r²SCAN+rVV10 run on Al2BiSb (space group I-42d) finished: elongation of the Wulff shape = 1.02, equilibrium morphology flatness = 1, Wulff area fraction of the main facet family = 50 %, surface energy weighted by Wulff facet area fractions = 0.69 J m⁻², E_form (5 nm NP) = 0.062 eV atom⁻¹, sphericity of the Wulff shape = 0.94
r²SCAN+rVV10 run on stannite CuZn2InS4 (space group I-42m) finished: elongation of the Wulff shape = 1.06, equilibrium morphology flatness = 1, Wulff area fraction of the main facet family = 54 %, surface energy weighted by Wulff facet area fractions = 0.71 J m⁻², E_form (5 nm NP) = -0.683 eV atom⁻¹, sphericity of the Wulff shape = 0.93
r2SCAN meta-GGA run on GdBO3 (space group C2/c) finished: elongation of the Wulff shape = 1.58, equilibrium morphology flatness = 1.029, Wulff area fraction of the main facet family = 45 %, surface energy weighted by Wulff facet area fractions = 1.03 J m⁻², E_form (5 nm NP) = -3.212 eV atom⁻¹, sphericity of the Wulff shape = 0.89
r²SCAN+rVV10 run on HgSnAs2 (space group I-42d) finished: elongation of the Wulff shape = 1.03, equilibrium morphology flatness = 1, Wulff area fraction of the main facet family = 42 %, surface energy weighted by Wulff facet area fractions = 0.57 J m⁻², E_form (5 nm NP) = 0.091 eV atom⁻¹, sphericity of the Wulff shape = 0.96
r2SCAN meta-GGA run on Ta3Mo3N4 (space group P4mm) finished: elongation of the Wulff shape = 1, equilibrium morphology flatness = 1.7, Wulff area fraction of the main facet family = 45 %, surface energy weighted by Wulff facet area fractions = 1.984 J m⁻², E_form (5 nm NP) = -0.654 eV atom⁻¹, sphericity of the Wulff shape = 0.83
r2SCAN meta-GGA run on EuYIn (space group P63/mmc) finished: elongation of the Wulff shape = 1, equilibrium morphology flatness = 1.12, Wulff area fraction of the main facet family = 32 %, surface energy weighted by Wulff facet area fractions = 0.898 J m⁻², E_form (5 nm NP) = -0.273 eV atom⁻¹, sphericity of the Wulff shape = 0.97
r2SCAN meta-GGA run on In2HfO5 (space group Cmcm) finished: elongation of the Wulff shape = 1.11, equilibrium morphology flatness = 1.04, Wulff area fraction of the main facet family = 43 %, surface energy weighted by Wulff facet area fractions = 1.03 J m⁻², E_form (5 nm NP) = -2.382 eV atom⁻¹, sphericity of the Wulff shape = 0.875
r2SCAN meta-GGA run on Y2Ru3Ge5 (space group Ibam) finished: elongation of the Wulff shape = 1.02, equilibrium morphology flatness = 1.13, Wulff area fraction of the main facet family = 22 %, surface energy weighted by Wulff facet area fractions = 1.441 J m⁻², E_form (5 nm NP) = -0.480 eV atom⁻¹, sphericity of the Wulff shape = 0.96
r2SCAN meta-GGA run on SmCuZnAs2 (space group P3m1) finished: elongation of the Wulff shape = 1, equilibrium morphology flatness = 1.029, Wulff area fraction of the main facet family = 85 %, surface energy weighted by Wulff facet area fractions = 0.56 J m⁻², E_form (5 nm NP) = -0.723 eV atom⁻¹, sphericity of the Wulff shape = 0.84
r2SCAN meta-GGA run on CaCN2 (space group R-3m) finished: elongation of the Wulff shape = 1.64, equilibrium morphology flatness = 1, Wulff area fraction of the main facet family = 100 %, surface energy weighted by Wulff facet area fractions = 0.49 J m⁻², E_form (5 nm NP) = -0.956 eV atom⁻¹, sphericity of the Wulff shape = 0.77
r²SCAN+rVV10 run on Zn2Sn2Sb3N (space group C2) finished: elongation of the Wulff shape = 1.05, equilibrium morphology flatness = 1.075, Wulff area fraction of the main facet family = 24 %, surface energy weighted by Wulff facet area fractions = 0.58 J m⁻², E_form (5 nm NP) = 0.144 eV atom⁻¹, sphericity of the Wulff shape = 0.94
r2SCAN meta-GGA run on Sc3IrO7 (space group C2221) finished: elongation of the Wulff shape = 1.12, equilibrium morphology flatness = 1.11, Wulff area fraction of the main facet family = 55 %, surface energy weighted by Wulff facet area fractions = 1.085 J m⁻², E_form (5 nm NP) = -2.721 eV atom⁻¹, sphericity of the Wulff shape = 0.86
r2SCAN meta-GGA run on KNa2BN2 (space group I4/mmm) finished: elongation of the Wulff shape = 1.62, equilibrium morphology flatness = 1, Wulff area fraction of the main facet family = 83 %, surface energy weighted by Wulff facet area fractions = 0.58 J m⁻², E_form (5 nm NP) = -0.594 eV atom⁻¹, sphericity of the Wulff shape = 0.862
r2SCAN meta-GGA run on TiCo2Be (space group Fm-3m) finished: elongation of the Wulff shape = 1, equilibrium morphology flatness = 1, Wulff area fraction of the main facet family = 44 %, surface energy weighted by Wulff facet area fractions = 3.051 J m⁻², E_form (5 nm NP) = -0.097 eV atom⁻¹, sphericity of the Wulff shape = 0.97
r2SCAN meta-GGA run on BaAg2O2 (space group I41/amd) finished: elongation of the Wulff shape = 1.17, equilibrium morphology flatness = 1, Wulff area fraction of the main facet family = 51 %, surface energy weighted by Wulff facet area fractions = 0.64 J m⁻², E_form (5 nm NP) = -1.180 eV atom⁻¹, sphericity of the Wulff shape = 0.90
r²SCAN+rVV10 run on Sr2PaO4 (space group Pbam) finished: elongation of the Wulff shape = 1.13, equilibrium morphology flatness = 1.096, Wulff area fraction of the main facet family = 47 %, surface energy weighted by Wulff facet area fractions = 0.88 J m⁻², E_form (5 nm NP) = -3.318 eV atom⁻¹, sphericity of the Wulff shape = 0.93
r²SCAN+rVV10 run on Zr2GeAsTe2 (space group P-4m2) finished: elongation of the Wulff shape = 1, equilibrium morphology flatness = 4.85, Wulff area fraction of the main facet family = 68 %, surface energy weighted by Wulff facet area fractions = 0.47 J m⁻², E_form (5 nm NP) = -0.847 eV atom⁻¹, sphericity of the Wulff shape = 0.63
r2SCAN meta-GGA run on Zr6O (space group P-31m) finished: elongation of the Wulff shape = 1, equilibrium morphology flatness = 1.021, Wulff area fraction of the main facet family = 30 %, surface energy weighted by Wulff facet area fractions = 1.79 J m⁻², E_form (5 nm NP) = -0.572 eV atom⁻¹, sphericity of the Wulff shape = 0.96
r2SCAN meta-GGA run on V5Mn6Ga (space group Immm) finished: elongation of the Wulff shape = 1.02, equilibrium morphology flatness = 1.02, surface energy weighted by Wulff facet area fractions = 2.06 J m⁻², E_form (5 nm NP) = -0.040 eV atom⁻¹, sphericity of the Wulff shape = 0.95
r²SCAN+D4 run on Sb4Te3 (space group R-3m) finished: elongation of the Wulff shape = 1, equilibrium morphology flatness = 2.19, Wulff area fraction of the main facet family = 44 %, surface energy weighted by Wulff facet area fractions = 0.28 J m⁻², E_form (5 nm NP) = 0.001 eV atom⁻¹
r²SCAN+rVV10 run on GdCuSb2 (space group P4/nmm) finished: elongation of the Wulff shape = 1, equilibrium morphology flatness = 1.05, Wulff area fraction of the main facet family = 19 %, surface energy weighted by Wulff facet area fractions = 0.99 J m⁻², E_form (5 nm NP) = -0.547 eV atom⁻¹, sphericity of the Wulff shape = 0.97
r2SCAN meta-GGA run on Nb2AlB6 (space group P6/mmm) finished: elongation of the Wulff shape = 1, equilibrium morphology flatness = 1.73, surface energy weighted by Wulff facet area fractions = 1.951 J m⁻², E_form (5 nm NP) = -0.366 eV atom⁻¹, sphericity of the Wulff shape = 0.89
r²SCAN+rVV10 run on CsBaVSe4 (space group P21/m) finished: elongation of the Wulff shape = 1.16, equilibrium morphology flatness = 1.443, Wulff area fraction of the main facet family = 32 %, surface energy weighted by Wulff facet area fractions = 0.28 J m⁻², E_form (5 nm NP) = -1.419 eV atom⁻¹, sphericity of the Wulff shape = 0.86
r2SCAN meta-GGA run on Ba2LaCu2TaO8 (space group P4/mmm) (remark: with most of the surface rearranged) finished: elongation of the Wulff shape = 1, equilibrium morphology flatness = 1.16, surface energy weighted by Wulff facet area fractions = 1.015 J m⁻², E_form (5 nm NP) = -2.541 eV atom⁻¹, sphericity of the Wulff shape = 0.92
r²SCAN+rVV10 run on YAgIn2 (space group I4/mmm) finished: elongation of the Wulff shape = 1, equilibrium morphology flatness = 1.07, Wulff area fraction of the main facet family = 37 %, surface energy weighted by Wulff facet area fractions = 1.191 J m⁻², E_form (5 nm NP) = -0.270 eV atom⁻¹, sphericity of the Wulff shape = 0.97
r²SCAN+rVV10 run on Nb3SiTe6 (space group Pnma) finished: elongation of the Wulff shape = 1.02, equilibrium morphology flatness = 4.3, Wulff area fraction of the main facet family = 61 %, surface energy weighted by Wulff facet area fractions = 0.42 J m⁻², E_form (5 nm NP) = -0.442 eV atom⁻¹, sphericity of the Wulff shape = 0.67
r2SCAN meta-GGA run on NaNb8O14 (space group Pbam) finished: elongation of the Wulff shape = 1.04, equilibrium morphology flatness = 1.12, surface energy weighted by Wulff facet area fractions = 1.264 J m⁻², E_form (5 nm NP) = -2.519 eV atom⁻¹, sphericity of the Wulff shape = 0.94
r2SCAN meta-GGA run on LaRu2Ge2 (space group I4/mmm) finished: elongation of the Wulff shape = 1, equilibrium morphology flatness = 1.57, Wulff area fraction of the main facet family = 34.8 %, surface energy weighted by Wulff facet area fractions = 1.55 J m⁻², E_form (5 nm NP) = -0.503 eV atom⁻¹, sphericity of the Wulff shape = 0.93
r2SCAN meta-GGA run on Ca2CoIrO6 (space group P21/c) finished: elongation of the Wulff shape = 1.07, equilibrium morphology flatness = 1.03, Wulff area fraction of the main facet family = 17 %, surface energy weighted by Wulff facet area fractions = 1.263 J m⁻², E_form (5 nm NP) = -1.854 eV atom⁻¹, sphericity of the Wulff shape = 0.95
r2SCAN meta-GGA run on ordered Zr0.5Ti0.5Mn2 (space group C2/m) finished: elongation of the Wulff shape = 1.14, equilibrium morphology flatness = 1.02, Wulff area fraction of the main facet family = 19 %, surface energy weighted by Wulff facet area fractions = 2.06 J m⁻², E_form (5 nm NP) = 0.108 eV atom⁻¹, sphericity of the Wulff shape = 0.95
r²SCAN+rVV10 run on In2SbTe (space group P4/mmm) finished: elongation of the Wulff shape = 1.02, equilibrium morphology flatness = 1, surface energy weighted by Wulff facet area fractions = 0.45 J m⁻², E_form (5 nm NP) = -0.142 eV atom⁻¹, sphericity of the Wulff shape = 0.87, {001} Wulff area fraction = 24.7 %
r²SCAN+rVV10 run on Ti5Te4 (space group I4/m) finished: elongation of the Wulff shape = 2.25, equilibrium morphology flatness = 1, Wulff area fraction of the main facet family = 67 %, surface energy weighted by Wulff facet area fractions = 0.655 J m⁻², E_form (5 nm NP) = -0.666 eV atom⁻¹, sphericity of the Wulff shape = 0.83